r2SCAN predicts that monoclinic gadolinium molybdenum nitride (GdMoN₃) (space group C2/c) has a m_e* (DOS) of 2.3 m₀, an effective density of states in the conduction band at room temperature of 8.5e+19 cm^-3, a gap to the next-higher conduction band in the same spin channel of 0.05 eV, a separation between the spin-up and spin-down conduction band minima of 0.05 eV, a hole effective mass of 1.1 m₀ and a m*_DOS,h of 0.79 m₀. r²SCAN+rVV10 gives SrEu2SbI3 (space group P4/mmm) a minimum Eu–I interatomic distance of 3.27 Å, a minimum Eu–Sb interatomic distance of 3.27 Å and a minimum Sr–I interatomic distance of 3.27 Å. r2SCAN gives monoclinic calcium vanadium oxide (CaV₂O₆) (space group C2/c) an E(VB) − E(VB−1) of 0.00 eV. r2SCAN gives orthorhombic Pd₆Pt₅Cu intermetallic (space group Cmmm) an avg. Bader charge (Pd) of 0.09 e, an avg. Bader charge (Pt) of -0.18 e and an avg. Bader charge (Cu) of 0.38 e. r²SCAN+rVV10 gives orthorhombic F3 Nb1 O1 (space group Cmcm) a V_zz at the Nb nucleus of -9.47 ×10²¹ V/m², an asymmetry parameter η of the Nb EFG tensor of 0.18, a Nb quadrupolar coupling magnitude of 73.2 MHz, a max. NQR freq. (Nb) of 12.2 MHz, a V_zz at the O nucleus of 2.01 ×10²¹ V/m² and an asymmetry parameter η of the O EFG tensor of 0.75. r²SCAN+rVV10 gives BaBeBr4 (space group Pnna) an energy above the convex hull of 0.0 meV/atom, a crystal binding energy relative to isolated atoms of 3.85 eV/atom and a ρ of 4.26 g/cm^3. Experiment gives SrTaO2N (I4/mcm) an optical gap of 2.1 eV (perovskite, powder, 298 K, diffuse reflectance onset). GW (G0W0 from r²SCAN) gives perovskite SrTaO2N (space group I4/mcm) a calculated band gap of 2.16 eV. r²SCAN+rVV10 shifted to the HSE06 gap predicts that hexagonal As1 Na3 Sb2 Sr3 (space group P6̄2m) has a long-wavelength refractive index of 2.83, an ε_∞ of 7.99, a refractive index at 589 nm of 3.61, a birefringence in the long-wavelength limit of 0.003, a Δn(589 nm) of 0.044 and a photon energy hν at the 1 per micron onset of direct absorption of 1.70 eV. r²SCAN+U gives CoCrO4 (space group I41md) a reflectance at 450 nm of 26 %, a reflectance at 550 nm of 19 %, a reflectance at 633 nm of 17 % and a reflectance at 650 nm of 19 %. r2SCAN gives tetragonal yttrium scandium tin carbide (Y₂Sc₂Sn₂C) (space group I4/mmm) a wavelength of the reflectance dip of 410 nm and a dip reflectance of 36 %. r2SCAN predicts that tetragonal Nb₂Ru₃Ga intermetallic (space group P4/mmm) has a bulk modulus of 240 GPa. r2SCAN predicts that rhombohedral radium platinum hydride (RaPtH₆) (space group R3̄m) has a ΔH_f of -0.53 eV/atom. r2SCAN predicts that cubic Sr₂Ca₆Au intermetallic (space group Fm3̄m) has a ΔH_f of -0.20 eV/atom. r²SCAN+rVV10 gives CaSn2Te3 (space group Immm) a calculated SOC-corrected minimum direct gap of 0.59 eV. r2SCAN predicts that double perovskite Ba₂TmNbO₆ has a single-crystal elastic constant C11 of 309 GPa, a single-crystal elastic constant C12 of 78.6 GPa and a single-crystal elastic constant C44 of 81.1 GPa. r2SCAN predicts that triclinic Ag1 Cl2 F4 Pd1 (space group P1̄) has a B/G of 2.90, a longitudinal wave velocity of 3.35 km s⁻¹, a shear-wave speed c_s of 1.63 km s⁻¹, an average sound velocity of 1.83 km s⁻¹, a θ_D of 216 K and a minimum lattice contribution to the thermal conductivity of 0.58 W/(m K). In experiments on Al6(BO3)5F3 (P63/m), the refractive index is 1.64 (jeremejevite, at 589 nm, birefringent, single value) and the size of the birefringence is 0.008 (jeremejevite, at 589 nm). r²SCAN shifted to the HSE06 gap predicts that jeremejevite Al₆(BO₃)₅F₃ has a long-wavelength refractive index of 1.61, an ε_∞ of 2.60, a refractive index at 589 nm of 1.62, a birefringence in the long-wavelength limit of 0.006, a Δn(589 nm) of 0.007 and an Abbe value of 96. r2SCAN predicts that orthorhombic Sc₃HfPt₄ intermetallic (space group Pmmm) has a N(E_F) including spin-orbit coupling of 0.54 per eV per atom and a SOC-corrected cohesive energy of 6.05 eV/atom. r²SCAN+rVV10 gives monoclinic vanadium molybdenum telluride (VMo₂Te₆) (space group C2/m) a density of electronic states at ε_F of 0.37 per eV per atom. r2SCAN predicts that orthorhombic lanthanum rhodium platinum silicide (La₂RhPtSi₄) (space group Amm2) has a mean atomic volume of 19.2 Å³ per atom. r2SCAN predicts that monoclinic YAgGa intermetallic (space group C2/m) has a smallest gallium–gallium separation d_min of 2.52 Å, a minimum Ag–Ga interatomic distance of 2.61 Å and a minimum Y–Ag interatomic distance of 3.09 Å. r2SCAN predicts that monoclinic PdCuGa intermetallic (space group C2/m) has a number of 4d electrons per palladium atom in filled states of 9.3, a mean energy of the filled palladium 4d states measured from the Fermi level of -3.48 eV, a number of 3d electrons per copper atom in filled states of 9.7, a mean energy of the filled copper 3d states measured from the Fermi level of -3.00 eV, a number of 4s electrons per gallium atom in filled states of 1.2 and a mean energy of the filled gallium 4s states measured from the Fermi level of -7.18 eV. r2SCAN predicts that monoclinic Ag2 S2 Se1 Te1 (space group Cc) has a B/G of 2.39, a longitudinal wave velocity of 2.82 km s⁻¹, a shear-wave speed c_s of 1.46 km s⁻¹, an average sound velocity of 1.64 km s⁻¹, a θ_D of 168 K and a minimum lattice contribution to the thermal conductivity of 0.38 W/(m K). r²SCAN+rVV10 gives orthorhombic rubidium antimonide (RbSb) (space group P2₁2₁2₁) an effective mass of holes in the a direction of 0.42 m₀, a c-axis hole mass m_h,c of 3.3 m₀ and a m*_h,b of 3.6 m₀.